Calculated properties

Formula & Space group & System & Method & Remark & Result \\
\hline
β-Si$_{3}$N$_{4}$ & - & H at an interstitial site paired with Ge replacing Si, net spin 1 μB at charge 0 and 0 μB at charge -1 & HSE06 hybrid DFT & it has rearranged away from the named sites; one charge is never the lowest (negative U) & configuration coordinate displacement ΔQ for the 0/-1 transition 2.54 amu^½ Å; largest atomic displacement between the 0 and -1 charge states 0.28 Å \\
3C-SiC & - & Ni replacing Si, 3C polytype, charge -1, spin 3/2, about Td symmetry, nucleus: C with 3 Si at 1.85 Å and 1 Ni at 1.98 Å, 1.98 Å from the atom with the most spin, mean of 4 alike & HSE06 hybrid DFT & - & A$_{iso}$(¹³C) 16.8 MHz; b(¹³C) (where A∥ = a + 2b) 5.84 MHz; Voronoi atomic spin population ρ 0.208 electrons; net s-electron spin within the atom's projector augmented-wave sphere 0.010 electrons; PAW-sphere p spin population of the atom 0.104 electrons \\
Re & P6$_{3}$/mmc, #194 & free-standing 0.64 nm diameter [2-1-10] nanowire, 6 atoms per repeat & PBEsol + non-self-consistent spin-orbit coupling on rescaled r2SCAN geometries & - & Fermi-level DOS per atom 1.12 states/(eV atom) \\
regular Si-Si bond near the SiO$_{2}$/Si$_{0.5}$Ge$_{0.5}$(001) interface with Si$_{0.5}$Ge$_{0.5}$ strained to Si & - & 1.5 Å into the Si0.5Ge0.5 from interface 1, at a site bonded to 1 Ge + 1 O + 2 Si & HSE06 hybrid DFT & one site in one model; one charge is only metastable; this method missed its lab check; includes rebonding & vertical transition level relative to the valence band maximum of Si$_{0.5}$Ge$_{0.5}$, q = -1 → 0 0.70 eV; reorganisation energy released in charge state 0 after vertical charge transition from -1 0.17 eV; configuration coordinate displacement ΔQ for the 0/-1 transition 13.4 amu^½ Å \\
amorphous In-Ga mixed oxide with a molar In-to-Ga ratio of 3:1 & - & O atom (bonded to 4 In; 3.17 Å from the defect) at interstitial H (charge +1; as a hydroxyl; nearest metals In at 2.7 Å, In at 2.7 Å, In at 2.8 Å, Ga at 3.1 Å and In at 3.5 Å) & LAK on r2SCAN geometries & such values missed their lab check; a learned potential made the glass; the sign means little, as η is near 1 & C_Q(¹⁷O) 2.97 MHz \\
(0001)-oriented α-Al$_{2}$O$_{3}$ with its surface hydroxylated to 15.3 bridging OH per nm² & - & Cl atom (in Cl2Si; bonded to Si; accepting an H bond from O; Cl-Si 2.23 Å) of the adsorbed product of the step O-H* + O-SiCl3* → (O)2SiCl2* + HCl (earlier: SiCl4 binds at O-H and loses Cl as HCl), coverage 0.73 per nm² & PBEsol ΔSCF on r2SCAN+rVV10 geometries & not checked against measurements; the product may have lower forms & E$_{B}$(Cl 2p3/2) − E$_{B}$(Cl 2p3/2, Cl bonded to Si in SiCl$_{4}$ gas) -4.00 eV \\
an N vacancy near the interface of SiO2 on Si3N4 & - & 1.8 Å into the amorphous Si3N4 from interface 1 & HSE06 hybrid DFT & one site in one model; the defect moves or rebonds away from this site; this method missed its lab check & Fermi level above the amorphous Si$_{3}$N$_{4}$ VBM at which charge states +1 and -1 have equal formation energy 2.40 eV \\
zinc-blende GaAs & F-43m & C on As's site next to a vacancy of As, net spin 1 μB at charge -1 and 0 μB at charge -2 & r2SCAN + one-dimensional multiphonon theory with HSE06 coupling & one charge is never the lowest (negative U); the pair isn't bound at some charges; one vibration describes it poorly; the carrier changes its orbital on the way; such values missed their lab check badly, and real capture can be far faster & direct multiphonon-emission cross section for conduction-band electron capture at 300 K, q = -1 6.5e-18 cm² \\
Cl adsorbed on clean ZrN(100), coverage 7.2 nm⁻² & - & reaction Cl(g) → Cl(surface), 0.84 nm² cell & rev-vdW-DF2//r2SCAN+rVV10 & not checked against measurements & average reaction energy from zero to this coverage -4.16 eV \\
gas-phase dissociative electron attachment e⁻ + Pd(MeCp)(allyl) → Pd(allyl) + MeCp⁻ & - & - & r2SCAN-D4//ωB97X-D3(BJ) & not checked against measurements & thermochemical onset at 0 K 1.67 eV \\
gas-phase reaction CH3C(CH3)NCHCH2 → CH3C(CH2)NCHCH2 + H & - & - & RPBE//PBE0-D3(BJ) & not checked against measurements & reaction enthalpy at 298 K 326.3 kJ mol⁻¹ \\
gas-phase reaction between MoCl$_{5}$ and GeH$_{2}$ yielding the insertion product Mo(GeH$_{2}$Cl)Cl$_{4}$ & - & - & collision theory for hard spheres 5 Å across & not checked against measurements; no saddle was found, and the real rate may be far lower; may be far slower at low pressure & log10 k$_{∞}$ at 100 °C (upper limit, k$_{∞}$ in cm³ molecule⁻¹ s⁻¹) -9.5; log10 k$_{∞}$ at 200 °C (upper limit, k$_{∞}$ in cm³ molecule⁻¹ s⁻¹) -9.5; log10 k$_{∞}$ at 300 °C (upper limit, k$_{∞}$ in cm³ molecule⁻¹ s⁻¹) -9.4; log10 k$_{∞}$ at 400 °C (upper limit, k$_{∞}$ in cm³ molecule⁻¹ s⁻¹) -9.4 \\